Task: estimate the PET-OMAD-S (machine-learned potential) result for Zr substituting for Hf (14-fold site) in Hf4NiGe4 in C2/m (1 in 12).
Answer: ΔE_sub -0.31 eV

Q: What does PET-OMat-S (machine-learned potential) give for the As(Se) defect in CuKSe in P63/mmc, hexagonal (1-in-8 replacement)?
A: The ΔE_sub is 1.28 eV.

Task: estimate the r2SCAN+D3(BJ) result for the Si(Al) defect in Al3Hf2W in R-3m, rhombohedral (1-in-12 replacement).
Answer: ΔE_sub -0.22 eV

Q: What does LDA give for the Pt(Zn) defect in zinc metagermanate ilmenite (1-in-8 replacement) (remark: doubtful: it includes the strain energy of another functional's geometry)?
A: The ΔE_sub is 5.42 eV.

Q: What does PBEsol give for the Ga(Cd) defect in rock-salt cadmium oxide (1-in-16 replacement)?
A: The ΔE_sub is -1.39 eV.

Q: What does LDA give for Zn substituting for Ga (site 1 of 3) in InGa3Te4 in P63mc (1 in 18) (remark: doubtful: it includes the strain energy of another functional's geometry)?
A: The ΔE_sub is 0.29 eV.

Task: estimate the r2SCAN+SOC result for the Cl(S) defect (next to 1 Cu and 2 Pt) in BiCuPtS3 in P212121, orthorhombic (1-in-24 replacement) (remark: doubtful: it includes the strain energy of another functional's geometry).
Answer: ΔE_sub 0.64 eV

Q: What does PBEsol give for Bi substituting for Nb (4-fold site) in Nb5Si3 in Fmmm (1 in 20)?
A: The ΔE_sub is 5.32 eV.